| Compound | Space group | Functional | Formation enthalpy [eV/atom] | observed |
|---|---|---|---|---|
| hexagonal YAlO3 | P63/mmc | r²SCAN | -3.5 | YAlO3 (perovskite, Pnma): formation enthalpy = -1813.4 kJ/mol (298 K) |